Simulation summary

binary-encounter-Bethe (BEB) theory on Hartree-Fock orbitals with an ωB97M-V threshold gives gaseous In(NH3) (name: ammineindium) (remark: not checked against measurements) a total electron-impact ionization cross section at 8 eV of 2.05 Å², a total electron-impact ionization cross section at 10 eV of 3.12 Å², a total electron-impact ionization cross section at 12 eV of 4.11 Å², a total electron-impact ionization cross section at 15 eV of 5.21 Å², a total electron-impact ionization cross section at 20 eV of 6.50 Å² and a total electron-impact ionization cross section at 30 eV of 7.99 Å². r²SCAN+rVV10 gives a free-standing (001) slab of polar orthorhombic (Pca21) Hf0.5Zr0.5O2 with 6 cation layers (polar axis c, Hf and Zr in alternate planes, 1×2 cell, with 2 × (OH⁻ added on the positive face and H⁺ added on the negative face), doped with 1 Ti for Hf per 53 Å² cell, dopants in the outermost cation layer at the polarization's negative face) (remark: not checked against measurements; sensitive to the arrangement of H) a change on doping in the vacuum-level step (polarization's positive face minus polarization's negative face) of -1.32 eV. r²SCAN on r²SCAN+rVV10 geometries gives a surface O atom (bonded to 2 Ru; level with the surface's top heavy atom; one of 6 alike) of clean (110)-oriented RuO2 surface a Bader charge of O (ground state) of -0.74 e and a Bader charge of O (with the core hole, counting its charge) of -0.61 e. transition-state theory on RPBE with PBEsol's prefactor gives an isolated palladium adatom at an A step on Pd(111) (remark: the same calculation in r2SCAN+rVV10 missed its lab check on barriers; the slab's magnetism may be an artefact) a rate per path of hopping on the terrace (25 °C) of 2.9e+10 s⁻¹ and a rate per path of hopping on the terrace (100 °C) of 6.7e+10 s⁻¹. PBEsol on rescaled r²SCAN geometries gives a freestanding [2-1-10]-oriented nanowire, 0.85 nm in diameter, of tungsten monocarbide (WC) (P-6m2, No. 187) (wire stoichiometry W8C8, 16 atoms in the 1D unit cell) (remark: not checked against measurements) an excess energy over the bulk crystal (0 K) of 1.327 eV/atom and an excess energy per nominal surface area (0 K) of 4.38 J/m². rev-vdW-DF2 gives Hf(OtBu)4 adsorbed on bare β-Mo2N(001) (coverage 0.69 per nm², intact) (remark: the same calculation in r2SCAN+rVV10 missed its lab check; the surface is metastable, as it has a lower form) an adsorption energy (negative if bound) of -3.71 eV. optB88-vdW//rev-vdW-DF2 gives SiHOC(CF3)(CHC(CF3)(O)) on Rh(111) (remark: the same calculation in rev-vdW-DF2 missed its lab check) a formation energy (against H2O(g), CH4(g), SiH4(g), HF(g) and H2(g)) of 5.96 eV. HISS gives an N dangling bond (backed by two Si) with added H near the interface of Si4O5N2 on Si(001) (3.7 Å into the amorphous Si4O5N2 from interface 2) (remark: one site in one model; shallow levels aren't counted; a lower structure may be missing) a stable charge across the gap of Si of 0.00 e. ωB97M-V//PBE0-D3(BJ) predicts that gaseous AlEt2 has a ground-state spin multiplicity of 2. scalar-relativistic r²SCAN predicts that an isolated pair of neutral Ar and V atoms (lowest electronic state found, positive if the V end is positive) has a dipole moment (1.1 Å apart) of 0.54 D, a dipole moment (1.2 Å apart) of 0.84 D, a dipole moment (1.3 Å apart) of 0.69 D, a dipole moment (1.4 Å apart) of 0.34 D, a dipole moment (1.5 Å apart) of -0.08 D and a dipole moment (1.6 Å apart) of -0.51 D. LAK ΔSCF on r²SCAN geometries predicts that an O atom (neighbours Ga at 1.85 Å (which has 4 O), Ga at 1.96 Å (5 O), In at 2.16 Å (5 O)) in amorphous InGaZnO4 (defect-free quenched configuration #1) (remark: not checked against measurements; a learned potential made the glass) has a core-level O 1s binding-energy shift (relative to its element's mean in the defect-free film) of 0.55 eV. DFT (LDA) gives t-ZrO2:Sc (P42/nmc) with 6.25% Sc on the cation sublattice and 1.56% charge-compensating V_O on the O sublattice (relaxed lattice parameters and positions (zero stress), one Zr30Sc2O63 SQS, no configurational averaging) (remark: the same calculation in r2SCAN+rVV10 missed its lab check) a mean static permittivity (at fixed strain) of 37.8, a lowest principal static permittivity (at fixed strain) of 21.6, a middle principal static permittivity (at fixed strain) of 45.4 and a highest principal static permittivity (at fixed strain) of 46.6. CCSD(T)//ωB97X-D3(BJ) gives electron attachment to an isolated BF(NH2) molecule with dissociation into neutral BF and the NH2⁻ anion (remark: not checked against measurements) a thermochemical threshold energy at 0 K of 2.49 eV. DFT (LDA) gives perovskite-structured BaSnO3 (biaxially strained (111) film, ε = -2%, space group C2/c, pseudo-cubic frame with a ≤ b ≤ c) (remark: the same calculation in r2SCAN+rVV10 missed its lab check; its symmetry isn't settled; r2SCAN+rVV10 missed a lab check of how strain shifts anatase's soft mode) a soft-mode frequency along a of 128 cm-1, a soft-mode frequency along b of 128 cm-1, a soft-mode frequency along c of 147 cm-1, a soft-mode share of the ionic permittivity along a of 0.15, a soft-mode share of the ionic permittivity along b of 0.15 and a soft-mode share of the ionic permittivity along c of 0.17. a collision-limit estimate on ωB97M(2)//PBE0-D3(BJ) predicts that the gas-phase reaction Ti(NHMe)(OMe)3 → Ti(OMe)3 + NHMe (remark: not checked against measurements) has a log10 of an upper bound on the high-pressure rate constant in s⁻¹ (200 °C) of -14.2, a log10 of an upper bound on the high-pressure rate constant in s⁻¹ (300 °C) of -8.2 and a log10 of an upper bound on the high-pressure rate constant in s⁻¹ (400 °C) of -3.9. r²SCAN-D4//ωB97X-D3(BJ) gives gaseous AlFI (name: fluoroiodoaluminium) (remark: not checked against measurements) a vertical ionization energy of 8.67 eV, a vertical electron affinity of 1.65 eV, an adiabatic electron affinity of 2.19 eV and an anion vertical detachment energy of 2.59 eV.